Simulation summary

Formula & Space group & Method & Gap slope with pressure [meV/GPa] & Computed gap slope with log volume [eV] & Computed least direct gap slope with log volume [eV] & Hydrostatic bulk modulus [GPa] \\
\hline
SrIr2P2 & P3221 & r2SCAN & 12.5 & -1.78 & -1.78 & 142 \\
Ca10(AsO4)6Se & P-3 & r2SCAN & 51.9 & -4.27 & -4.38 & 82.1 \\
BiGaPd$_2$Hf$_2$ & I$\bar{4}$2d, No. 122 & r2SCAN & 6.6 & -0.83 & -0.83 & 127 \\
ThCrBaN$_4$ & P2$_1$/m, No. 11 & r2SCAN & 10.9 & -0.78 & -1.44 & 71.6 \\